When Al on the Pt site (AlPt) in PdPt$_{6}$CaSr$_{2}$B$_{2}$ in No. 12 (1 in every 18 substituted) is calculated with DFT-r2SCAN (remark: doubtful), the substitution energy is 0.78 eV.

When Mn on the Sn site (MnSn) in chalcopyrite SnZnAs$_{2}$ in No. 122 (1 in every 10 substituted) is calculated with DFT-PBEsol (remark: doubtful), the substitution energy is 1.26 eV.

When Ba on the La site (BaLa) (8-fold site) in CuLa$_{4}$O$_{7}$ in No. 12 (1 in every 12 substituted) is calculated with PET-MAD-S 1.6 (machine-learned potential), the substitution energy is 3.07 eV.

We ran SevenNet-0 (machine-learned potential) on Au on the Ag site (AuAg) in AgBC$_{4}$N$_{4}$ in No. 215 (1 in every 4 substituted) and found that its substitution energy is 0.65 eV.

When Pd on the Ni site (PdNi) in NiRh$_{2}$Ti in No. 123 (1 in every 8 substituted) is calculated with DFT-HSE06, the substitution energy is -0.18 eV.

We ran DFT-PBEsol on Ag on the Ti site (AgTi) in L12 Ir$_{3}$Ti in No. 221 (1 in every 8 substituted) and found that its substitution energy is 4.90 eV.

When V substituting for In in YInO3 in P63cm (1 in 6) is calculated with DFT-r2SCAN, the substitution energy is -1.61 eV.

When Bi on the Te site (BiTe) (site 3 of 3) in ordered PbSe$_{0.5}$Te$_{0.5}$ in No. 6 (1 in every 6 substituted) is calculated with optB88-vdW (remark: doubtful: it includes the strain energy of another functional's geometry), the substitution energy is 1.47 eV.